Calculated properties

Within HSE06+D3(BJ), Sn3Ga4GeSe4 (Cm) (remark: doubtful: it includes the strain energy of another functional's geometry) is found to have a formation energy of -0.26 eV per atom.